First-principles data

r2SCAN molecular dynamics predicts that one impact of a neutral 14.3 eV Xe atom on bare Pt(111) (incident at 45° from the normal, on a line that passes 1.17 Å from Pt at the top and 1.94 Å from Pt at the top, slab at 0 K, depths below the host's highest atom, negative above it) (remark: one trajectory, not a mean) has a gain in potential energy (at 314 fs) of 2.95 eV.

r2SCAN molecular dynamics predicts that one impact of a neutral 15 eV He atom on W(100) without adsorbates (incidence along the surface normal, impact parameter 0.70 Å with respect to first-layer W and 1.64 Å with respect to W at 1.5 Å depth, surface temperature 0 K, depth counted downward from the top host atom) (remark: one trajectory, not a mean) has a gain in potential energy (at 92.4 fs) of 0.36 eV.

r2SCAN molecular dynamics gives the recoil ejection of HfF from the surface of fluorinated monoclinic HfO2(001), with 7.6 bridging F per nm² (kick along the outward normal to the group HfF as a whole with ligands that it shared with its neighbours, which has 4 Hf-O, 1 Hf-F and 1 F-Hf bonds to the surface and whose Hf lies 1.13 Å below the highest atom, 1.06 nm² cell at 0 K, one trajectory after a recoil of 14.26 eV) (remark: may be off, as the trajectory didn't conserve energy well) a gain in potential energy (at 184.87 fs) of 9.96 eV and a gain in potential energy (at 247.78 fs) of 10.41 eV.

r2SCAN molecular dynamics predicts that the recoil ejection of F from the surface of 2×1 reconstructed (100) face of silicon with one OH and one hydrogen per dimer in a same-side arrangement along the row, after 0.8 OH groups per square nanometer are swapped for fluorine (PKA: F with 1 F–Si bond to the surface, depth from topmost atom: 0.59 Å, E_PKA = 6.737 eV, direction: outward normal, cell: 1.18 nm², temperature: 0 K, one trajectory) has a gain in potential energy (at 6.8 fs) of 1.49 eV, a gain in potential energy (at 14.87 fs) of 3.08 eV, a gain in potential energy (at 23.87 fs) of 4.15 eV, a gain in potential energy (at 34.37 fs) of 4.89 eV, a gain in potential energy (at 49.37 fs) of 5.40 eV and a gain in potential energy (at 64.37 fs) of 5.49 eV.